We ran HSE06 hybrid DFT on Ag₃Hf(100) surface (P4/nmm, no. 129) (film 4.8 angstroms in thickness) and found that its theoretical energy gap is 0.00 eV.
We ran HSE12s on Mo₃Nb(110) surface (Fm-3m, no. 225) (film 6.7 angstroms in thickness) and found that its theoretical energy gap is 0.00 eV.